crystal	system	functional	remark	ΔE_seg, most stable site, referenced to the like site in bulk NiAl (negative for binding) [eV]
Σ3 (112)[11̄0] symmetric tilt grain boundary of CsCl-structured NiAl with substitutional Zn on Al sites	areal solute density 1.24 atoms/nm²	RPBE	not checked against measurements	-0.17